Simulation summary

Ir3RuSc4 in #139, Hf substituting for Sc (Hf(Sc)), 1 out of 16 by r2SCAN+SOC → electronic DOS in a window of about ±0.4 eV centered on the Fermi energy 0.246 states/eV per atom
Al4Nb2Y in #139 by DFT-LDA (remark: doubtful: the average over energy may be far from the value at the Fermi level itself, and can even change the other way) → electronic DOS in a window of about ±0.4 eV centered on the Fermi energy 0.618 states/eV per atom
L10 IrNb by r2SCAN+SOC → electronic DOS in a window of about ±0.4 eV centered on the Fermi energy 0.820 states/eV per atom
Zn8RuMg3 in #156 by SOGGA → electronic DOS in a window of about ±0.4 eV centered on the Fermi energy 0.247 states/eV per atom